Computed values

r2SCAN predicts that HfMg<sub>2</sub>O<sub>4</sub> in Fd-3m, #227 (for T = 600 K) has a frequency at which the normalised accumulated lattice thermal conductivity reaches 50% of 68 cm-1 and a frequency at which the normalised accumulated lattice thermal conductivity reaches 90% of 251 cm-1.
r2SCAN predicts that Mg<sub>3</sub>SrSiN<sub>4</sub> in I4<sub>1</sub>/a, #88 has a wavenumber of the most intense infrared band of 736 cm-1, an integrated IR intensity (strongest peak) of 1191 km/mol, a total infrared absorption intensity of 8540 km/mol and a highest longitudinal-optic (LO) polar mode frequency of 861 cm-1.